Computed values

| Compound | Symmetry | Theory | Result |
|---|---|---|---|
| Hf$_{2}$Zr$_{4}$In$_{3}$C$_{3}$ | C2/c, no. 15 | r2SCAN meta-GGA | Hf 5d projected DOS at the Fermi level (states/eV per Hf atom) 0.37; Zr 4d projected DOS at the Fermi level (states/eV per Zr atom) 0.39; In 5s projected DOS at the Fermi level (states/eV per In atom) 0.030; In 5p projected DOS at the Fermi level (states/eV per In atom) 0.11; C 2p projected DOS at the Fermi level (states/eV per C atom) 0.028 |
| Nb$_{2}$Mn$_{3}$Si | P6$_{3}$/mmc, no. 194 | r2SCAN meta-GGA | Nb 4d projected DOS at the Fermi level (states/eV per Nb atom) 0.81; Mn 3d projected DOS at the Fermi level (states/eV per Mn atom) 0.80; Si 3p projected DOS at the Fermi level (states/eV per Si atom) 0.24 |
| Ba2MgAu4Ge3 | P-4m2 | r2SCAN meta-GGA | Ba 5d projected DOS at the Fermi level (states/eV per Ba atom) 0.46; Au 5d projected DOS at the Fermi level (states/eV per Au atom) 0.11; Ge 4s projected DOS at the Fermi level (states/eV per Ge atom) 0.041; Ge 4p projected DOS at the Fermi level (states/eV per Ge atom) 0.53 |
| NiRuSb$_{4}$ | P2/m, no. 10 | r2SCAN meta-GGA | Ni 3d projected DOS at the Fermi level (states/eV per Ni atom) 0.23; Ru 4d projected DOS at the Fermi level (states/eV per Ru atom) 0.26; Sb 5s projected DOS at the Fermi level (states/eV per Sb atom) 0.028; Sb 5p projected DOS at the Fermi level (states/eV per Sb atom) 0.15 |
| Sc$_{4}$Pt$_{2}$AgGa | R-3m, no. 166 | r2SCAN meta-GGA | Sc 3d projected DOS at the Fermi level (states/eV per Sc atom) 0.65; Pt 5d projected DOS at the Fermi level (states/eV per Pt atom) 0.22; Ag 4d projected DOS at the Fermi level (states/eV per Ag atom) 0.061; Ga 4s projected DOS at the Fermi level (states/eV per Ga atom) 0.033; Ga 4p projected DOS at the Fermi level (states/eV per Ga atom) 0.31 |
| MgPt$_{2}$Al$_{2}$ | Pmmn, no. 59 | r2SCAN meta-GGA | Pt 5d projected DOS at the Fermi level (states/eV per Pt atom) 0.31; Al 3p projected DOS at the Fermi level (states/eV per Al atom) 0.47 |
| ThPd$_{6}$Hg | P4/mmm, no. 123 | r2SCAN meta-GGA | Th 6d projected DOS at the Fermi level (states/eV per Th atom) 0.44; Th 5f projected DOS at the Fermi level (states/eV per Th atom) 0.077; Pd 4d projected DOS at the Fermi level (states/eV per Pd atom) 0.26; Hg 5d projected DOS at the Fermi level (states/eV per Hg atom) 0.048 |
| SrPd3In2 | P63/mmc | r2SCAN meta-GGA | Sr 4d projected DOS at the Fermi level (states/eV per Sr atom) 0.41; Pd 4d projected DOS at the Fermi level (states/eV per Pd atom) 0.22; In 5s projected DOS at the Fermi level (states/eV per In atom) 0.080; In 5p projected DOS at the Fermi level (states/eV per In atom) 0.51 |
| Ti$_{3}$MoC$_{4}$ | I4/mmm, no. 139 | r2SCAN meta-GGA | Ti 3d projected DOS at the Fermi level (states/eV per Ti atom) 0.29; Mo 4d projected DOS at the Fermi level (states/eV per Mo atom) 0.65; C 2p projected DOS at the Fermi level (states/eV per C atom) 0.16 |
| Rb3Pu3SnSe8 | R-3m | r2SCAN+rVV10 | Pu 6d projected DOS at the Fermi level (states/eV per Pu atom) 0.091; Pu 5f projected DOS at the Fermi level (states/eV per Pu atom) 2.34; Sn 5s projected DOS at the Fermi level (states/eV per Sn atom) 0.26; Sn 5p projected DOS at the Fermi level (states/eV per Sn atom) 0.018; Se 4p projected DOS at the Fermi level (states/eV per Se atom) 0.071 |
| Sc$_{3}$C$_{4}$ | P4/mnc, no. 128 | r2SCAN meta-GGA | Sc 3d projected DOS at the Fermi level (states/eV per Sc atom) 0.28; C 2p projected DOS at the Fermi level (states/eV per C atom) 0.10 |
| ordered In$_{1.5}$Ga$_{3.5}$Sn | P2/m, no. 10 | r2SCAN meta-GGA | In 5s projected DOS at the Fermi level (states/eV per In atom) 0.11; In 5p projected DOS at the Fermi level (states/eV per In atom) 0.28; Ga 4s projected DOS at the Fermi level (states/eV per Ga atom) 0.090; Ga 4p projected DOS at the Fermi level (states/eV per Ga atom) 0.31; Sn 5s projected DOS at the Fermi level (states/eV per Sn atom) 0.083; Sn 5p projected DOS at the Fermi level (states/eV per Sn atom) 0.43 |
| La$_{2}$Ni$_{4}$Ga$_{3}$Ge | P-4m2, no. 115 | r2SCAN meta-GGA | Ge 4p projected DOS at the Fermi level (states/eV per Ge atom) 0.31 |
| KTa2Te4 | C2/m | r2SCAN+rVV10 | Ta 5d projected DOS at the Fermi level (states/eV per Ta atom) 1.03; Te 5s projected DOS at the Fermi level (states/eV per Te atom) 0.006; Te 5p projected DOS at the Fermi level (states/eV per Te atom) 0.28 |
| V$_{6}$Mo$_{5}$As | Immm, no. 71 | r2SCAN meta-GGA | V 3d projected DOS at the Fermi level (states/eV per V atom) 0.66; Mo 4d projected DOS at the Fermi level (states/eV per Mo atom) 0.33; As 4s projected DOS at the Fermi level (states/eV per As atom) 0.028; As 4p projected DOS at the Fermi level (states/eV per As atom) 0.21 |
| Ba$_{4}$PAt$_{3}$ | Cmmm, no. 65 | r2SCAN+rVV10 | Ba 5d projected DOS at the Fermi level (states/eV per Ba atom) 0.84; P 3p projected DOS at the Fermi level (states/eV per P atom) 0.042; At 6p projected DOS at the Fermi level (states/eV per At atom) 0.038 |
| YNi4Sb2 | P42/mnm | r2SCAN meta-GGA | Y 4d projected DOS at the Fermi level (states/eV per Y atom) 0.49; Ni 3d projected DOS at the Fermi level (states/eV per Ni atom) 0.79; Sb 5s projected DOS at the Fermi level (states/eV per Sb atom) 0.021; Sb 5p projected DOS at the Fermi level (states/eV per Sb atom) 0.32 |
| BaAg$_{10}$Ga$_{2}$ | Fmmm, no. 69 | r2SCAN meta-GGA | Ba 5d projected DOS at the Fermi level (states/eV per Ba atom) 0.50; Ag 4d projected DOS at the Fermi level (states/eV per Ag atom) 0.039; Ga 4s projected DOS at the Fermi level (states/eV per Ga atom) 0.076; Ga 4p projected DOS at the Fermi level (states/eV per Ga atom) 0.39 |
| AgCuIrF$_{6}$ | P4$_{2}$nm, no. 102 | r2SCAN meta-GGA | Ag 4d projected DOS at the Fermi level (states/eV per Ag atom) 0.43; Cu 3d projected DOS at the Fermi level (states/eV per Cu atom) 1.20; Ir 5d projected DOS at the Fermi level (states/eV per Ir atom) 1.20; F 2p projected DOS at the Fermi level (states/eV per F atom) 0.12 |
| ScPd$_{8}$Sb$_{2}$ | Immm, no. 71 | r2SCAN meta-GGA | Sc 3d projected DOS at the Fermi level (states/eV per Sc atom) 0.34; Pd 4d projected DOS at the Fermi level (states/eV per Pd atom) 0.19; Sb 5s projected DOS at the Fermi level (states/eV per Sb atom) 0.062; Sb 5p projected DOS at the Fermi level (states/eV per Sb atom) 0.45 |
| La$_{4}$Cu$_{3}$Al | Pmm2, no. 25 | r2SCAN meta-GGA | La 5d projected DOS at the Fermi level (states/eV per La atom) 1.21; La 4f projected DOS at the Fermi level (states/eV per La atom) 0.12; Cu 3d projected DOS at the Fermi level (states/eV per Cu atom) 0.083; Al 3p projected DOS at the Fermi level (states/eV per Al atom) 0.68 |
| ZrPd$_{6}$Sb | P4/mmm, no. 123 | r2SCAN meta-GGA | Zr 4d projected DOS at the Fermi level (states/eV per Zr atom) 0.49; Pd 4d projected DOS at the Fermi level (states/eV per Pd atom) 0.33; Sb 5s projected DOS at the Fermi level (states/eV per Sb atom) 0.022; Sb 5p projected DOS at the Fermi level (states/eV per Sb atom) 1.03 |
| Y$_{4}$ScIn$_{2}$ | R-3m, no. 166 | r2SCAN meta-GGA | Y 4d projected DOS at the Fermi level (states/eV per Y atom) 0.95; Sc 3d projected DOS at the Fermi level (states/eV per Sc atom) 1.14; In 5s projected DOS at the Fermi level (states/eV per In atom) 0.006; In 5p projected DOS at the Fermi level (states/eV per In atom) 0.14 |
| PtAu | Cmmm | r2SCAN meta-GGA | Pt 5d projected DOS at the Fermi level (states/eV per Pt atom) 0.75; Au 5d projected DOS at the Fermi level (states/eV per Au atom) 0.13 |
| LiYPtGe2 | I-4m2 | r2SCAN meta-GGA | Y 4d projected DOS at the Fermi level (states/eV per Y atom) 0.52; Pt 5d projected DOS at the Fermi level (states/eV per Pt atom) 0.24; Ge 4s projected DOS at the Fermi level (states/eV per Ge atom) 0.026; Ge 4p projected DOS at the Fermi level (states/eV per Ge atom) 0.27 |
| Sc$_{4}$Rh$_{12}$P | Im-3m, no. 229 | r2SCAN meta-GGA | Sc 3d projected DOS at the Fermi level (states/eV per Sc atom) 0.49; Rh 4d projected DOS at the Fermi level (states/eV per Rh atom) 0.91; P 3p projected DOS at the Fermi level (states/eV per P atom) 0.15 |
| TaCoGe | Pnma, no. 62 | r2SCAN meta-GGA | Ta 5d projected DOS at the Fermi level (states/eV per Ta atom) 0.22; Co 3d projected DOS at the Fermi level (states/eV per Co atom) 0.40; Ge 4s projected DOS at the Fermi level (states/eV per Ge atom) 0.001; Ge 4p projected DOS at the Fermi level (states/eV per Ge atom) 0.030 |
| Ag$_{7}$Zn$_{2}$Ga$_{3}$ | P2/m, no. 10 | r2SCAN meta-GGA | Ag 4d projected DOS at the Fermi level (states/eV per Ag atom) 0.049; Zn 3d projected DOS at the Fermi level (states/eV per Zn atom) 0.007; Ga 4s projected DOS at the Fermi level (states/eV per Ga atom) 0.097; Ga 4p projected DOS at the Fermi level (states/eV per Ga atom) 0.43 |
| TaNiAs$_{2}$ | P-3m1, no. 164 | r2SCAN meta-GGA | Ta 5d projected DOS at the Fermi level (states/eV per Ta atom) 0.72; Ni 3d projected DOS at the Fermi level (states/eV per Ni atom) 0.65; As 4s projected DOS at the Fermi level (states/eV per As atom) 0.044; As 4p projected DOS at the Fermi level (states/eV per As atom) 0.23 |
| LaY$_{2}$AlO | P4/mmm, no. 123 | r2SCAN meta-GGA | La 5d projected DOS at the Fermi level (states/eV per La atom) 0.87; La 4f projected DOS at the Fermi level (states/eV per La atom) 0.10; Y 4d projected DOS at the Fermi level (states/eV per Y atom) 0.80; Al 3p projected DOS at the Fermi level (states/eV per Al atom) 0.13; O 2p projected DOS at the Fermi level (states/eV per O atom) 0.072 |
| ZrTi$_{2}$InN | P4/mmm, no. 123 | r2SCAN meta-GGA | Zr 4d projected DOS at the Fermi level (states/eV per Zr atom) 0.49; Ti 3d projected DOS at the Fermi level (states/eV per Ti atom) 0.73; In 5s projected DOS at the Fermi level (states/eV per In atom) 0.004; In 5p projected DOS at the Fermi level (states/eV per In atom) 0.082; N 2p projected DOS at the Fermi level (states/eV per N atom) 0.056 |
| Y$_{9}$Mg$_{5}$Pt$_{4}$ | P4/mmm, no. 123 | r2SCAN meta-GGA | Y 4d projected DOS at the Fermi level (states/eV per Y atom) 0.98; Pt 5d projected DOS at the Fermi level (states/eV per Pt atom) 0.14 |